Computed values

r²SCAN+D3(BJ) gives tetragonal TiSr2O3F2(100) surface [P4/nmm] (t_film = 5.6 Å) an E_surf of 1.01 J m⁻².
vdW-DF gives tetragonal AuTiZr2(110) surface [P4/mmm] (t_film = 8.8 Å) (remark: doubtful: it includes the strain energy of another functional's geometry) an E_surf of 1.64 J m⁻².
DFT-HSE06 gives the (101) surface of Hf2TiGe2 [P4/mbm] (9.8 Å film) (remark: doubtful: it includes the strain energy of another functional's geometry) an E_surf of 2.28 J m⁻².
DFT-PBEsol gives monoclinic ZnNi8Co2(001) surface [C2/m] (t_film = 10.6 Å) an E_surf of 2.96 J m⁻².
DFT-HSE06 gives the (100) surface of HgZn2SSe2 [I-4m2] (6.0 Å film) an E_surf of 0.33 J m⁻².
PET-MAD-S 1.6 (machine-learned potential) predicts that tetragonal AlFrGe(101) surface [P4/nmm] (t_film = 7.9 Å) has an E_surf of 0.39 J m⁻².
DFT-r2SCAN gives tetragonal PdRh2(100) surface [I4/mmm] (t_film = 5.4 Å) an E_surf of 2.36 J m⁻².
r²SCAN+rVV10 predicts that hexagonal NiMoAs(10-10) surface [P-62m] (t_film = 15.5 Å) (remark: doubtful: it includes the strain energy of another functional's geometry) has an E_surf of 2.15 J m⁻².
DFT (LDA) predicts that orthorhombic Al2GaAs3(100) surface [Pmn2_1] (t_film = 10.0 Å) (remark: doubtful: it includes the strain energy of another functional's geometry) has an E_surf of 0.89 J m⁻².
MEAM (force field) gives orthorhombic NiCoFe(001) surface [Pnma] (t_film = 11.2 Å) an E_surf of 2.31 J m⁻².
GAM predicts that monoclinic NbScO4(010) surface [C2/c] (t_film = 5.2 Å) (remark: doubtful: it includes the strain energy of another functional's geometry) has an E_surf of 0.70 J m⁻².
DFT-r2SCAN predicts that orthorhombic SnAgScS3(010) surface [Cmcm] (t_film = 13.7 Å) (remark: doubtful: it includes the strain energy of another functional's geometry) has an E_surf of 0.21 J m⁻².
DFT-PBEsol gives monoclinic Li3SbO4(110) surface [P2/c] (t_film = 7.6 Å) an E_surf of 1.57 J m⁻².
DFT-PBEsol gives tetragonal Al2Ag2Ba(100) surface [I4/mmm] (t_film = 6.7 Å) an E_surf of 0.82 J m⁻².
DFT-PBEsol predicts that the (11-20) surface of CoPt2Ni3 [P3m1] (6.6 Å film) has an E_surf of 2.35 J m⁻².
MACE-MPA-0 (machine-learned potential) gives monoclinic Sc3NO3(010) surface [P2_1/m] (t_film = 6.3 Å) an E_surf of 1.67 J m⁻².
DFT-r2SCAN predicts that trigonal CoLiNa2H6(11-20) surface [P-3m1] (t_film = 5.0 Å) has an E_surf of 0.41 J m⁻².
DFT-r2SCAN predicts that the (110) surface of Rh5NiAl4 [P4/mmm] (6.3 Å film) has an E_surf of 2.12 J m⁻².
CHGNet 0.3.0 (machine-learned potential) predicts that orthorhombic VTiNb2O8(100) surface [Cmmm] (t_film = 9.9 Å) has an E_surf of 0.71 J m⁻².
DFT-r2SCAN gives tetragonal Cu2PtMn(100) surface [I4/mmm] (t_film = 7.4 Å) an E_surf of 1.83 J m⁻².
DFT-PBEsol predicts that orthorhombic AlAuCaSr(110) surface [Amm2] (t_film = 10.9 Å) has an E_surf of 0.69 J m⁻².
DFT-PBEsol predicts that the (10-10) surface of TaCrAlC [P63mc] (5.1 Å film) has an E_surf of 2.89 J m⁻².
DFT-r2SCAN gives tetragonal VTiTa3C5(110) surface [I4mm] (t_film = 4.4 Å) an E_surf of 1.82 J m⁻².
SG4 gives rhombohedral ZnCuRh2Sc4(10-10) surface [R-3m] (t_film = 5.3 Å) (remark: doubtful: it includes the strain energy of another functional's geometry) an E_surf of 1.69 J m⁻².